formula & symmetry & theory & result \\
\hline
NiNpSn2O8 & Cmmm & HSE06 & calculated direct band gap 3.15 eV \\
Br6I2In3U & C2/m & r2SCAN+U & calculated direct band gap 0.21 eV; calculated band gap with SOC 0.09 eV \\
Ag3Co(CN)6 & P-31m & HSE06 & calculated direct band gap 4.98 eV; calculated band gap with SOC 4.81 eV \\
AcNpO8Pa2 & I-4m2 & HSE06 & calculated direct band gap 1.13 eV \\
Cs6Fe2O5 & Cm & HSE06 & calculated direct band gap 3.01 eV \\
Tl3As2Br9 & Cm & HSE06 & calculated direct band gap 2.54 eV; calculated band gap with SOC 2.45 eV; calculated min. direct gap (incl. SOC) 2.49 eV \\
chalcopyrite As2BeSn & - & GW (G0W0 from r2SCAN) & calculated direct band gap 1.74 eV; QP renormalization factor Z_VBM 0.78; Z factor at the conduction band edge 0.79; calculated band gap with SOC 1.41 eV; calculated min. direct gap (incl. SOC) 1.63 eV \\
Rb2Te3 & Pnma & HSE06 & calculated direct band gap 1.63 eV; calculated band gap with SOC 1.36 eV; calculated min. direct gap (incl. SOC) 1.46 eV \\
CuH4Li3 & Pmn2_1 & HSE06 & calculated direct band gap 3.40 eV; calculated band gap with SOC 3.24 eV \\
AlF6GaMg & P312 & HSE06 & calculated direct band gap 6.06 eV; calculated band gap with SOC 5.87 eV \\
AcInIO6 & P312 & HSE06 & calculated direct band gap 3.08 eV \\
CsK2WF6 & P21/c & HSE06 & calculated direct band gap 2.71 eV \\
C5H8N4O4 & Cc & HSE06 & calculated direct band gap 4.92 eV; calculated band gap with SOC 4.92 eV \\
NiO6PdPu & P-31c & r2SCAN+U & calculated direct band gap 1.06 eV; calculated band gap with SOC 0.78 eV \\
As2SiSr & C2/c & HSE06 & calculated direct band gap 1.48 eV; calculated band gap with SOC 1.42 eV \\
Cs3SiS3 & C2/m & HSE06 & calculated direct band gap 3.65 eV; calculated band gap with SOC 3.43 eV \\